Calculated properties

the gas-phase dissociative electron attachment e⁻ + SiMe2(OEt)2 → SiMe2(OEt) + OEt⁻ was studied in ωB97M-V//ωB97X-D3(BJ) (remark: not checked against measurements), where its E<sub>th</sub> (thermochemical, 0 K) equals 3.65 eV.
Within ωB97M-V/C-PCM//B3LYP-D4, the aqueous cleavage of the Si-H bond of Si(GeH3)(SiH3)2-H (a cluster model of SiGe) by OH⁻ (3 further explicit waters, etchant at 1 mol/L, associative path) (remark: this method missed its lab check) is found to have a ΔG<sub>RC</sub> relative to isolated reactants (T = 25 °C) of 41.8 kJ/mol, a Gibbs free energy change at 25 °C from the separated reactants to transition state 1 (Si-O bond-forming step) of 44.4 kJ/mol, a ΔG(INT) vs. separated reactants (adduct, 25 °C) of 11.5 kJ/mol, a ΔG‡ of TS2 (Si–H scission with H transfer, 25 °C) measured from the separated reactants of 70.1 kJ/mol and a Gibbs free energy change from the separated reactants to the product complex at 25 °C of -55.0 kJ/mol.